Computed values

Calculations on an O atom (of a hydroxyl; neighbours Zn at 2.00 Å (which has 4 O), In at 2.17 Å (5 O); H at 0.970 Å; 0.97 Å from the defect) at interstitial H (charge +1; as a hydroxyl; nearest metals Zn at 2.4 Å, Ga at 2.5 Å, In at 2.8 Å, In at 2.9 Å and Zn at 2.9 Å) in amorphous InGaZnO4 (1 eV broadening, energy scale calibrated to ZnO's measured peak) with LAK with a full core hole on r2SCAN geometries (remark: such values missed their lab check; a learned potential made the glass; includes a lasting rearrangement of the glass) yield an onset of the O K-edge absorption (where the cross-section reaches 0.25 Mb) of 533.16 eV, a centroid of the O K-edge absorption (over 528 to 548 eV) of 539.27 eV, a peak energy of the O K-edge absorption (1st of 2 peaks) of 536.4 eV and a peak energy of the O K-edge absorption (2nd of 2 peaks) of 546.5 eV.